DFT results

[r²SCAN] YInO3 (Ia-3), random alloy: average Y–O nearest-neighbor distance = 2.27 Å, average In–O nearest-neighbor distance = 2.21 Å
[r²SCAN+rVV10] InₓAl₁₋ₓSb (x = 0.889) (F4̄3m, no. 216), statistically disordered mixed crystal: average In–Sb nearest-neighbor distance = 2.82 Å, average Al–Sb nearest-neighbor distance = 2.69 Å
[r²SCAN] Cu2Cd0.75Zn0.25GeSe4 (I-42m), random alloy: average Cd–Se nearest-neighbor distance = 2.66 Å, average Zn–Se nearest-neighbor distance = 2.49 Å
[r²SCAN] ScS₁₋ₓAsₓ (x = 0.5) (Fm3̄m, no. 225), statistically disordered mixed crystal: average Sc–S nearest-neighbor distance = 2.67 Å, average Sc–As nearest-neighbor distance = 2.68 Å